Calculated properties

| Crystal | Symmetry | System | Theory | Remark | Result |
|---|---|---|---|---|---|
| hafnium germanide Hf3Ge2 | P4/mbm, no. 127 | (100) surface plane, 14.2 Å slab | GGA-PBEsol | - | workfunction 3.95 eV |
| TiSn2GeO8 | P-1, no. 2 | - | LDA (VWN) | doubtful: it includes the strain energy of another functional's geometry | formation energy referenced to the C2/m phases of Sn3GeO8 and Ti3GeO8 13.04 meV atom⁻¹ |
| lanthanum palladium germanide LaPd2Ge2 | I4/mmm, no. 139 | neutral lanthanum-on-palladium antisite defect, 25-site supercell, all Δμ = 0 relative to the elemental phases | r2SCAN meta-GGA | - | ΔEf 1.53 eV |
| iridium silicide IrSi | P213, no. 198 | neutral iridium-on-silicon antisite defect, Ir-rich case, periodic cell with 32 atoms | GGA-PBEsol | doubtful | ΔEf 1.58 eV |
| tin platinum selenide SnPt2Se6 | - | two-dimensional crystal | GGA-PBEsol | - | unit cell dimension a 3.738 Å; b-axis length 19.31 Å; average nearest-neighbor distance ⟨dNN⟩ 2.519 Å; distance between the outermost atomic planes 3.013 Å; average distance from Pt to its 6 nearest neighbors 2.502 Å |
| HfTiGeSi3 | C2, no. 5 | - | DFT-LDA | - | density of states N(E) averaged over approximately EF ± 0.4 eV 0.341 states/eV per atom |
| CdHgSSe | R3m | - | Stillinger-Weber (force field) | - | V/N 26.4 Å3/atom |
| Zn3CdS3Se | Cm | - | optB88-vdW | - | V/N 22.6 Å3/atom |
| SnSi2O6 | C2, no. 5 | - | r2SCAN meta-GGA | - | calculated Eg 4.10 eV |
| rocksalt InN | Fm-3m, no. 225 | (001) surface plane, 9.3 Å slab | PET-OMAD-S (machine-learned potential) | - | surface energy per unit area 0.84 J/m2 |
| 3C-SiC | - | substitutional indium on the silicon site, site fraction 1/16 | DFT-LDA | doubtful | total magnetic moment per cell 0.069 Bohr magnetons; maximum spin magnetic moment on a single atom 0.009 Bohr magnetons |
| intermetallic GdY5 | Pm, no. 6 | - | r2SCAN meta-GGA | - | net magnetization 1.84 μB/atom |
| strontium zirconium tin oxide Sr2ZrSnO6 | I4/m, no. 87 | (100) surface plane, 5.8 Å slab | HSE06@PBE | - | VBM depth below vacuum 6.62 eV |
| MoPt2-type VPt2 | Immm, no. 71 | (100) surface plane, 9.6 Å slab | MEAM (force field) | - | surface energy per unit area 2.75 J/m2 |
| Ga2BSbAs2 | P3m1, no. 156 | (11-20) surface plane, 7.8 Å slab | HSEsol | - | calculated Eg (direct) 1.635 eV |
| Al4PAs2Sb | Cm, no. 8 | (010) surface plane, 6.1 Å slab | DFT-LDA | - | calculated Eg 0.15 eV |